Simulation summary

* Zr<sub>3</sub>ReOsSi<sub>2</sub> [I4<sub>1</sub>md], (110) surface: DFT (r2SCAN) surface energy per unit area 1.56 J m-2
* Ti<sub>3</sub>P [P4<sub>2</sub>/n], (100) surface: DFT (r2SCAN) surface energy per unit area 2.15 J m-2
* Hf6NiAlSb [P-62c], (11-22) surface, no spin: DFT (r2SCAN) surface energy per unit area 1.91 J m-2
* orthorhombic Be2RuNi2Tm [Cmmm, No. 65], (131)-oriented surface, non-spin-polarized: DFT (r2SCAN) surface energy per unit area 2.26 J m-2
* ZrTaB<sub>4</sub> [P6/mmm], (10-12) surface: DFT (r2SCAN) surface energy per unit area 2.28 J m-2
* Y<sub>3</sub>NiIr<sub>2</sub>Al<sub>3</sub> [P-62m], (11-20) surface, nonmagnetic calculation: DFT (r2SCAN) surface energy per unit area 1.50 J m-2
* NbW<sub>9</sub> [P2/m], (102) surface: DFT (r2SCAN) surface energy per unit area 3.62 J m-2
* NaCuTa<sub>2</sub>O<sub>6</sub> [P4<sub>2</sub>/nmc], (210) surface: DFT (r2SCAN) surface energy per unit area 1.32 J m-2
* WC-type ZrTe, (10-10) surface: DFT (r2SCAN) surface energy per unit area 1.29 J m-2
* Hf<sub>6</sub>CoSb<sub>2</sub> [P-62m], (10-10) surface, nonmagnetic calculation: DFT (r2SCAN) surface energy per unit area 1.66 J m-2
* Ti<sub>8</sub>Ga<sub>4</sub>N [Pmmm], (001) surface: DFT (r2SCAN) surface energy per unit area 1.39 J m-2
* Sr2Al2SiO7 [P-421m], (101) surface: DFT (r2SCAN) surface energy per unit area 1.10 J m-2